DFT results

Formula, Symmetry, Theory, Result
SrPtP, P63/mmc, PBEsol, "electrical resistivity due to phonon scattering at 300 K along the least resistive direction 23.98 μΩ cm; ρ_max/ρ_min over crystal directions 17.15; square-wire resistivity ρ (w = 8 nm, T = 300 K) 32.2 μΩ cm"
cesium arsenide (Cs2As3), Fmmm, "an independent-particle absorption spectrum (r2SCAN+rVV10, shifted to HSE06's gap)", double refraction for 589 nm light 0.956; calculated energy of the absorption threshold above the fundamental gap 0.41 eV
Y2Sc2Ge2C, I4/mmm, HSE06 with spin-orbit coupling, "E_inv (HSE06, negative for inverted bands) -1.16 eV; Eg (HSE06+SOC) 0.00 eV"
lithium nitride (LiN3), R-3m, r2SCAN, V/N 11.9 Å³/atom